First-principles data

Task: estimate the r2SCAN + transition-state theory with r2SCAN vibrations result for ReAl6 (Cmcm) (0.2 at.% Re-rich) (remark: this method missed its lab check on diffusion in compounds; a lower path may exist).
Answer: Arrhenius activation energy of the c-axis mass-transport diffusion coefficient of complete formula units (not a tracer coefficient) at 300 °C 2.75 eV, log10[D_f.u. (cm² s⁻¹)] for net mass transport, not tracer diffusion, at 100 °C, ∥ c -38.0, log10[D_f.u. (cm² s⁻¹)] for net mass transport, not tracer diffusion, at 300 °C, ∥ c -25.1, log10[D_f.u. (cm² s⁻¹)] for net mass transport, not tracer diffusion, at 400 °C, ∥ c -21.5, frequency factor D_0 for net mass transport of complete formula units along [001], not tracer diffusion 0.1 cm²/s and pressure-derived activation volume V_a of the formula-unit mass-transport diffusivity (non-tracer), along [001] -0.39 atomic volumes